DFT results

DFT (PBEsol) run on Cs3TaO8 (space group I-42m) finished: lattice parameter a = 7.378 Å, unit cell dimension c = 8.199 Å, ρ = 5.266 g/cc, average nearest-neighbour interatomic distance = 1.902 Å [experiment: a = 7.38, c = 8.36 Å (K3CrO8 type)]
DFT (PBEsol) run on TiGeO4 (space group Cmmm), +1% biaxial strain in the (010) plane, other dimensions held finished: average nearest-neighbour interatomic distance = 1.926 Å, shortest bond length from O to its first coordination sphere = 1.907 Å, maximum distance from O to its first-shell neighbors = 1.990 Å